DFT (r2SCAN) gives an O atom (neighbours Zn at 1.88 Å (which has 3 O), Zn at 2.05 Å (4 O), Zn at 2.06 Å (4 O), In at 2.19 Å (6 O); 3.36 Å from the defect) at an O vacancy holding one H (charge +1; as H on metal; the missing O was bonded to 1 In and 3 Zn; nearest metals Zn at 1.9 Å, Zn at 1.9 Å, Zn at 2.5 Å, In at 2.7 Å and In at 3.3 Å) in amorphous ternary oxide containing indium and zinc in a mole ratio of 1 to 3 (remark: not checked against measurements; a learned potential made the glass; the structure isn't a minimum in HSE06; without the cell's charged background, about 0.2 eV higher per unit of positive charge; with the core hole its sign may differ) an initial-state O 1s binding-energy shift (relative to its element's mean in the defect-free film) of 0.60 eV and an initial-state O 1s binding-energy shift (relative to the same atom without the defect) of 0.30 eV.

DFT (r2SCAN) gives an O atom (bonded to 2 In and 1 Ga; 3.74 Å from the defect) at an O vacancy holding one H (charge +1; as H on metal; the missing O was bonded to 1 In and 3 Zn; nearest metals Zn at 1.9 Å, Zn at 2.3 Å, In at 2.6 Å, Zn at 2.9 Å and Ga at 3.2 Å) in amorphous InGaZnO4 (cooled at 270 K/ps) (remark: not checked against measurements; a learned potential made the glass; includes a lasting rearrangement of the glass; without the cell's charged background, about 0.2 eV higher per unit of positive charge; with the core hole its sign may differ) an initial-state O 1s binding-energy shift (relative to its element's mean in the defect-free film) of -0.58 eV and an initial-state O 1s binding-energy shift (relative to the same atom without the defect) of -0.44 eV.

DFT (r2SCAN) gives an O atom (bonded to 1 In, 1 Ga and 2 Zn; 2.99 Å from the defect) at an O vacancy (charge +2; the missing O was bonded to 1 In, 1 Ga and 1 Zn; nearest metals Zn at 2.1 Å, Ga at 2.4 Å, In at 2.5 Å, In at 3.0 Å and Zn at 3.0 Å) in In-Ga-Zn oxide (amorphous, 4:2:3 metal atomic ratio) (remark: not checked against measurements; a learned potential made the glass; without the cell's charged background, about 0.2 eV higher per unit of positive charge; with the core hole its sign may differ) an initial-state O 1s binding-energy shift (relative to its element's mean in the defect-free film) of 0.32 eV and an initial-state O 1s binding-energy shift (relative to the same atom without the defect) of 0.16 eV.

DFT (r2SCAN) gives an O atom (bonded to 3 In; to 4 In without the defect; 2.06 Å from the defect) at interstitial H (charge +1; as a hydroxyl; nearest metals In at 2.5 Å, Zn at 2.6 Å, In at 2.8 Å, In at 2.8 Å and Zn at 2.8 Å) in amorphous In-Ga-Zn oxide (In:Ga:Zn = 3:1:1) (remark: not checked against measurements; a learned potential made the glass; includes a lasting rearrangement of the glass; without the cell's charged background, about 0.2 eV higher per unit of positive charge; with the core hole its sign may differ) an initial-state O 1s binding-energy shift (relative to its element's mean in the defect-free film) of -0.02 eV and an initial-state O 1s binding-energy shift (relative to the same atom without the defect) of -0.29 eV.

DFT (r2SCAN) predicts that an O atom (bonded to 2 In, 1 Ga and 1 Zn; 2.67 Å from the defect) at an O vacancy holding two H (charge 0; as two H on metals; the missing O was bonded to 2 In and 1 Ga; nearest metals In at 1.8 Å, Ga at 2.1 Å, In at 2.4 Å, Ga at 3.1 Å and Zn at 3.4 Å) in In-Ga-Zn oxide (amorphous, 3:1:2 metal atomic ratio) (remark: not checked against measurements; a learned potential made the glass; includes a lasting rearrangement of the glass; with the core hole its sign may differ) has an initial-state O 1s binding-energy shift (relative to its element's mean in the defect-free film) of 0.60 eV and an initial-state O 1s binding-energy shift (relative to the same atom without the defect) of 0.10 eV.

DFT (r2SCAN) gives an O atom (bonded to 1 Ga and 2 Zn; to 1 In, 1 Ga and 2 Zn without the defect; 3.27 Å from the defect) at an O vacancy (charge +2; the missing O was bonded to 1 In, 1 Ga and 2 Zn; nearest metals Zn at 2.4 Å, In at 2.4 Å, Zn at 2.6 Å, Ga at 2.8 Å and Ga at 3.6 Å) in In-Ga-Zn oxide (amorphous, 1:1:2 metal atomic ratio) (remark: not checked against measurements; a learned potential made the glass; includes a lasting rearrangement of the glass; without the cell's charged background, about 0.2 eV higher per unit of positive charge; with the core hole its sign may differ) an initial-state O 1s binding-energy shift (relative to its element's mean in the defect-free film) of 0.44 eV and an initial-state O 1s binding-energy shift (relative to the same atom without the defect) of 0.34 eV.

DFT (r2SCAN) gives an O atom (bonded to 4 Zn; 3.00 Å from the defect) at an O vacancy holding one H (charge +1; as H on metal; the missing O was bonded to 1 In and 3 Zn; nearest metals Zn at 1.6 Å, Zn at 2.3 Å, In at 2.3 Å, Zn at 2.9 Å and Zn at 3.6 Å) in amorphous ternary oxide containing indium and zinc in a mole ratio of 1 to 2 (remark: not checked against measurements; a learned potential made the glass; includes a lasting rearrangement of the glass; without the cell's charged background, about 0.2 eV higher per unit of positive charge; with the core hole its sign may differ) an initial-state O 1s binding-energy shift (relative to its element's mean in the defect-free film) of 0.42 eV and an initial-state O 1s binding-energy shift (relative to the same atom without the defect) of -0.01 eV.

DFT (r2SCAN) gives an O atom (bonded to 2 In and 1 Ga; 2.99 Å from the defect) at an O vacancy (charge +2; the missing O was bonded to 3 In and 1 Zn; nearest metals In at 2.1 Å, In at 2.4 Å, Zn at 2.5 Å, In at 2.8 Å and Zn at 3.1 Å) in amorphous In-Ga-Zn oxide (In:Ga:Zn = 2:1:1) (remark: not checked against measurements; a learned potential made the glass; includes a lasting rearrangement of the glass; without the cell's charged background, about 0.2 eV higher per unit of positive charge; with the core hole its sign may differ) an initial-state O 1s binding-energy shift (relative to its element's mean in the defect-free film) of 0.09 eV and an initial-state O 1s binding-energy shift (relative to the same atom without the defect) of 0.13 eV.

DFT (r2SCAN) gives an O atom (bonded to 4 Zn; 3.92 Å from the defect) at an O vacancy (charge 0; the missing O was bonded to 2 Ga and 1 Zn; nearest metals Ga at 1.6 Å, Ga at 1.6 Å, Zn at 2.9 Å, Zn at 3.4 Å and Zn at 3.4 Å) in amorphous Ga-Zn oxide (Ga:Zn = 1:2) (remark: not checked against measurements; a learned potential made the glass; includes a lasting rearrangement of the glass; with the core hole its sign may differ) an initial-state O 1s binding-energy shift (relative to its element's mean in the defect-free film) of -0.43 eV and an initial-state O 1s binding-energy shift (relative to the same atom without the defect) of -0.23 eV.

DFT (r2SCAN) gives an O atom (bonded to 2 In and 1 Ga; to 3 In and 1 Ga without the defect; 1.72 Å from the defect) at interstitial H (charge +1; as a hydroxyl; nearest metals In at 2.4 Å, In at 2.8 Å, In at 2.8 Å, In at 2.9 Å and Ga at 3.0 Å) in In-Ga-Zn oxide (amorphous, 4:1:1 metal atomic ratio) (remark: not checked against measurements; a learned potential made the glass; without the cell's charged background, about 0.2 eV higher per unit of positive charge; with the core hole its sign may differ) an initial-state O 1s binding-energy shift (relative to its element's mean in the defect-free film) of 0.08 eV and an initial-state O 1s binding-energy shift (relative to the same atom without the defect) of 0.02 eV.

DFT (r2SCAN) gives an O atom (bonded to 2 In and 2 Zn; 3.31 Å from the defect) at interstitial H (charge -1; as H on metal; nearest metals Ga at 1.7 Å, Zn at 2.0 Å, Zn at 2.4 Å, Zn at 2.8 Å and Zn at 3.2 Å) in In-Ga-Zn oxide (amorphous, 2:1:3 metal atomic ratio) (remark: not checked against measurements; a learned potential made the glass; usually not the lowest form at this charge; without the cell's charged background, about 0.2 eV higher per unit of positive charge; with the core hole its sign may differ) an initial-state O 1s binding-energy shift (relative to its element's mean in the defect-free film) of 0.31 eV and an initial-state O 1s binding-energy shift (relative to the same atom without the defect) of -0.05 eV.

DFT (r2SCAN) predicts that an O atom (bonded to 3 In and 1 Zn; 3.59 Å from the defect) at interstitial H (charge -1; as a hydroxyl; nearest metals Zn at 2.4 Å, Zn at 2.5 Å, In at 2.5 Å, In at 2.6 Å and In at 2.7 Å) in amorphous ternary oxide containing indium and zinc in a mole ratio of 1 to 1 (remark: not checked against measurements; a learned potential made the glass; it may ionize in a larger cell; metals trap two of the electrons, and in HSE06 such forms are almost never as stable as charge +1; includes a lasting rearrangement of the glass; without the cell's charged background, about 0.2 eV higher per unit of positive charge; with the core hole its sign may differ) has an initial-state O 1s binding-energy shift (relative to its element's mean in the defect-free film) of -0.15 eV and an initial-state O 1s binding-energy shift (relative to the same atom without the defect) of -0.13 eV.

DFT (r2SCAN) gives an O atom (bonded to 4 Zn; 3.93 Å from the defect) at interstitial H (charge -1; as a hydroxyl; nearest metals Zn at 2.3 Å, Zn at 2.3 Å, Zn at 2.6 Å, Zn at 2.7 Å and Zn at 2.9 Å) in amorphous ternary oxide containing indium and zinc in a mole ratio of 1 to 5 (remark: not checked against measurements; a learned potential made the glass; it may ionize in a larger cell; metals trap two of the electrons, and in HSE06 such forms are almost never as stable as charge +1; without the cell's charged background, about 0.2 eV higher per unit of positive charge; with the core hole its sign may differ) an initial-state O 1s binding-energy shift (relative to its element's mean in the defect-free film) of 0.06 eV and an initial-state O 1s binding-energy shift (relative to the same atom without the defect) of 0.07 eV.

DFT (r2SCAN) gives an O atom (bonded to 4 In; 3.94 Å from the defect) at interstitial H (charge -1; as a hydroxyl; nearest metals Zn at 2.6 Å, In at 2.7 Å, In at 2.8 Å, In at 3.0 Å and Ga at 3.2 Å) in amorphous In-Ga-Zn oxide (In:Ga:Zn = 2:2:1) (remark: not checked against measurements; a learned potential made the glass; metals trap two of the electrons, and in HSE06 such forms are almost never as stable as charge +1; includes a lasting rearrangement of the glass; without the cell's charged background, about 0.2 eV higher per unit of positive charge; with the core hole its sign may differ) an initial-state O 1s binding-energy shift (relative to its element's mean in the defect-free film) of 0.08 eV and an initial-state O 1s binding-energy shift (relative to the same atom without the defect) of -0.15 eV.

DFT (r2SCAN) gives an O atom (bonded to 4 In; 3.89 Å from the defect) at interstitial H (charge +1; as a hydroxyl; nearest metals In at 2.6 Å, In at 2.6 Å, In at 2.7 Å, In at 3.1 Å and In at 3.3 Å) in amorphous In2O3 (remark: not checked against measurements; a learned potential made the glass; without the cell's charged background, about 0.2 eV higher per unit of positive charge; with the core hole its sign may differ) an initial-state O 1s binding-energy shift (relative to its element's mean in the defect-free film) of 0.93 eV and an initial-state O 1s binding-energy shift (relative to the same atom without the defect) of 0.11 eV.

DFT (r2SCAN) gives an O atom (bonded to 3 In; to 4 In without the defect; 2.63 Å from the defect) at interstitial H (charge -1; as a hydroxyl; nearest metals In at 2.6 Å, Zn at 2.6 Å, In at 2.7 Å, In at 2.8 Å and Zn at 2.9 Å) in In-Ga-Zn oxide (amorphous, 10:1:1 metal atomic ratio) (remark: not checked against measurements; a learned potential made the glass; it may ionize in a larger cell; metals trap two of the electrons, and in HSE06 such forms are almost never as stable as charge +1; without the cell's charged background, about 0.2 eV higher per unit of positive charge; with the core hole its sign may differ) an initial-state O 1s binding-energy shift (relative to its element's mean in the defect-free film) of -0.33 eV and an initial-state O 1s binding-energy shift (relative to the same atom without the defect) of -0.45 eV.

DFT (r2SCAN) gives an O atom (bonded to 2 Ga and 1 Zn; 3.21 Å from the defect) at an O vacancy (charge 0; the missing O was bonded to 3 Ga; nearest metals Ga at 1.5 Å, Ga at 1.7 Å, Ga at 2.7 Å, Zn at 3.1 Å and Zn at 3.2 Å) in amorphous ternary oxide containing gallium and zinc in a mole ratio of 1 to 1 (remark: not checked against measurements; a learned potential made the glass; with the core hole its sign may differ) an initial-state O 1s binding-energy shift (relative to its element's mean in the defect-free film) of -0.54 eV and an initial-state O 1s binding-energy shift (relative to the same atom without the defect) of -0.16 eV.

DFT (r2SCAN) predicts that an O atom (bonded to 1 In, 1 Ga and 1 Zn; 2.55 Å from the defect) at an O vacancy holding two H (charge 0; as two H on metals; the missing O was bonded to 2 In and 1 Zn; nearest metals In at 2.0 Å, Zn at 2.3 Å, In at 2.4 Å, Ga at 2.8 Å and Ga at 3.4 Å) in In-Ga-Zn oxide (amorphous, 3:2:1 metal atomic ratio) (remark: not checked against measurements; a learned potential made the glass; with the core hole its sign may differ) has an initial-state O 1s binding-energy shift (relative to its element's mean in the defect-free film) of -0.43 eV and an initial-state O 1s binding-energy shift (relative to the same atom without the defect) of 0.30 eV.

DFT (r2SCAN) gives an O atom (bonded to 3 Ga; 2.30 Å from the defect) at an O vacancy holding one H (charge -1; as H on metal; the missing O was bonded to 1 In and 2 Ga; nearest metals Ga at 1.5 Å, In at 1.6 Å, Ga at 2.3 Å, Ga at 3.3 Å and Zn at 3.6 Å) in amorphous In-Ga-Zn oxide (In:Ga:Zn = 1:4:1) (remark: not checked against measurements; a learned potential made the glass; metals trap two of the electrons, and in HSE06 such forms are almost never as stable as charge +1; without the cell's charged background, about 0.2 eV higher per unit of positive charge; with the core hole its sign may differ) an initial-state O 1s binding-energy shift (relative to its element's mean in the defect-free film) of 0.66 eV and an initial-state O 1s binding-energy shift (relative to the same atom without the defect) of -0.29 eV.

DFT (r2SCAN) gives an O atom (bonded to 2 In and 2 Ga; 3.06 Å from the defect) at an O vacancy (charge +2; the missing O was bonded to 2 In and 2 Ga; nearest metals Ga at 2.0 Å, In at 2.4 Å, In at 3.0 Å, Ga at 3.1 Å and In at 3.3 Å) in amorphous In-Ga oxide (In:Ga = 1:5) (remark: not checked against measurements; a learned potential made the glass; includes a lasting rearrangement of the glass; without the cell's charged background, about 0.2 eV higher per unit of positive charge; with the core hole its sign may differ) an initial-state O 1s binding-energy shift (relative to its element's mean in the defect-free film) of 0.51 eV and an initial-state O 1s binding-energy shift (relative to the same atom without the defect) of 0.33 eV.

DFT (r2SCAN) predicts that an O atom (of a hydroxyl; neighbours Ga at 1.92 Å (which has 5 O), In at 2.27 Å (6 O); H at 0.978 Å; 0.98 Å from the defect) at interstitial H (charge -1; as a hydroxyl; nearest metals Ga at 2.3 Å, Ga at 2.6 Å, Ga at 2.7 Å, In at 2.8 Å and Ga at 3.1 Å) in amorphous ternary oxide containing indium and gallium in a mole ratio of 1 to 2 (remark: not checked against measurements; a learned potential made the glass; metals trap two of the electrons, and in HSE06 such forms are almost never as stable as charge +1; includes a lasting rearrangement of the glass; without the cell's charged background, about 0.2 eV higher per unit of positive charge; with the core hole its sign may differ) has an initial-state O 1s binding-energy shift (relative to its element's mean in the defect-free film) of 0.02 eV and an initial-state O 1s binding-energy shift (relative to the same atom without the defect) of 0.00 eV.

DFT (r2SCAN) predicts that an O atom (neighbours Ga at 1.87 Å (which has 5 O), Zn at 1.97 Å (3 O), Zn at 2.04 Å (4 O), In at 2.40 Å (6 O); 2.4 Å from the defect) at an O vacancy (charge 0; the missing O was bonded to 1 Ga and 3 Zn; nearest metals Zn at 1.5 Å, Zn at 1.6 Å, Zn at 1.6 Å, Ga at 2.7 Å and In at 3.5 Å) in In-Ga-Zn oxide (amorphous, 1:2:1 metal atomic ratio) (remark: not checked against measurements; a learned potential made the glass; with the core hole its sign may differ) has an initial-state O 1s binding-energy shift (relative to its element's mean in the defect-free film) of -0.37 eV and an initial-state O 1s binding-energy shift (relative to the same atom without the defect) of 0.50 eV.

DFT (r2SCAN) gives an O atom (neighbours Ga at 1.89 Å (which has 5 O), Ga at 1.89 Å (3 O), Ga at 1.92 Å (6 O); 2.79 Å from the defect) at interstitial H (charge -1; as H on metal; nearest metals Ga at 1.6 Å, Ga at 2.4 Å, Ga at 2.6 Å, Ga at 2.9 Å and Ga at 2.9 Å) in amorphous Ga2O3 (remark: not checked against measurements; a learned potential made the glass; the structure isn't a minimum in HSE06; usually not the lowest form at this charge; without the cell's charged background, about 0.2 eV higher per unit of positive charge; with the core hole its sign may differ) an initial-state O 1s binding-energy shift (relative to its element's mean in the defect-free film) of -0.42 eV and an initial-state O 1s binding-energy shift (relative to the same atom without the defect) of -0.28 eV.

DFT (r2SCAN) gives an O atom (bonded to 2 In and 2 Zn; 3.64 Å from the defect) at interstitial H (charge +1; as a hydroxyl; nearest metals Zn at 2.4 Å, Zn at 2.5 Å, In at 2.5 Å, Zn at 2.5 Å and Ga at 2.6 Å) in In-Ga-Zn oxide (amorphous, 5:1:6 metal atomic ratio) (remark: not checked against measurements; a learned potential made the glass; without the cell's charged background, about 0.2 eV higher per unit of positive charge; with the core hole its sign may differ) an initial-state O 1s binding-energy shift (relative to its element's mean in the defect-free film) of 0.20 eV and an initial-state O 1s binding-energy shift (relative to the same atom without the defect) of 0.11 eV.

DFT (r2SCAN) gives an O atom (neighbours Zn at 1.92 Å (which has 4 O), Zn at 1.97 Å (4 O), In at 2.09 Å (4 O), In at 2.34 Å (6 O); 2.88 Å from the defect) at an O vacancy holding one H (charge +1; as H on metal; the missing O was bonded to 1 In, 1 Ga and 2 Zn; nearest metals Ga at 1.9 Å, Zn at 2.0 Å, In at 2.5 Å, Zn at 2.6 Å and Zn at 3.3 Å) in In-Ga-Zn oxide (amorphous, 1:1:4 metal atomic ratio) (remark: not checked against measurements; a learned potential made the glass; without the cell's charged background, about 0.2 eV higher per unit of positive charge; with the core hole its sign may differ) an initial-state O 1s binding-energy shift (relative to its element's mean in the defect-free film) of 0.28 eV and an initial-state O 1s binding-energy shift (relative to the same atom without the defect) of 0.31 eV.